Computed values

At the DD-RSH-CAM level, a Mn-for-Si substitution in zincblende Ge0.5Si0.5 (remark: this charge state isn't settled) shows a distance from the Mn atom to its nearest neighbour, Ge (charge +1) of 2.51 Å, a displacement of the Mn atom from the lattice site (charge +1) of 0.17 Å, a distance from the Mn atom to its nearest neighbour, Ge (charge 0) of 2.50 Å, a displacement of the Mn atom from the lattice site (charge 0) of 0.07 Å, a distance from the Mn atom to its nearest neighbour, Ge (charge -1) of 2.47 Å and a displacement of the Mn atom from the lattice site (charge -1) of 0.08 Å.